We ran ωB97M-V//ωB97X-D3(BJ) on gaseous SiBrI (name: bromoiodosilylene) and found that its iodine 5p content of the orbital vacated by vertical electron removal is 36 %, its silicon 3s content of the orbital vacated by vertical electron removal is 23 %, its silicon 3p content of the orbital vacated by vertical electron removal is 21 %, its bromine 4p content of the orbital vacated by vertical electron removal is 17 % and its rms radius of the orbital vacated by ionization without geometry relaxation is 2.2 Å. When gaseous SiFBr2I (name: dibromofluoroiodosilane) is calculated with ωB97M-V//ωB97X-D3(BJ), the iodine 5p content of the orbital vacated by vertical electron removal is 83 %, the bromine 4p content of the orbital vacated by vertical electron removal is 16 % and the rms radius of the orbital vacated by ionization without geometry relaxation is 2.0 Å. We ran ωB97M-V//ωB97X-D3(BJ) on gaseous SnBr3I (name: tribromoiodotin) and found that its iodine 5p content of the orbital vacated by vertical electron removal is 91 %, its bromine 4p content of the orbital vacated by vertical electron removal is 8 % and its rms radius of the orbital vacated by ionization without geometry relaxation is 1.8 Å. When gaseous CaI2 (name: calcium diiodide) is calculated with ωB97M-V//ωB97X-D3(BJ), the iodine 5p content of the orbital vacated by vertical electron removal is 98 % and the rms radius of the orbital vacated by ionization without geometry relaxation is 2.2 Å. When gaseous GaClI2 (name: chlorodiiodogallium) is calculated with ωB97M-V//ωB97X-D3(BJ), the iodine 5p content of the orbital vacated by vertical electron removal is 98 % and the rms radius of the orbital vacated by ionization without geometry relaxation is 2.1 Å.